compound; symmetry; system; theory; result
phosphorus(III) fluoride (PF3); #173; -; LDA; theoretical energy gap 5.54 eV
MnTiCu; #129; -; PET-OMat-S (machine-learned potential); volume 13.8 Å3/atom
GeH3BCl5PSi; #11; 1 GPa; LDA; volume 19.8 Å3/atom
Mg4RhPd2Ag; R-3m; +1% biaxial strain in the (0001) plane; vdW-DF-C09; density of electronic states g(E) within roughly 0.2 eV on either side of the Fermi level 0.412 states/eV per atom